{"formula": "Hg2Cd3S2Te3", "sg": "Imm2", "case": "on the lattice of Hg2Zn3S2Te3", "xc": "r²SCAN", "remark": "without LO-TO splitting", "highest phonon wavenumber at q = 0 (without LO–TO splitting) [cm^-1]": 304}
{"formula": "GaNaRb2I4", "sg": "P2/m, #10", "xc": "r²SCAN", "calculated bandgap energy [eV]": 3.4}